DFT results

Compound	Space group	Case	Method	Lattice constant a [Å]	Lattice parameter c [Å]	⟨d$_{NN}$⟩ (dopant site, 6-fold coordination) [Å]	Change in cell volume per atom [%]
CaNi$_2$RuO$_6$	R3, rhombohedral	point defect Al$_{Ru}$, 1/4 substitution	r2SCAN meta-GGA	5.104	14.05	1.919	-1.753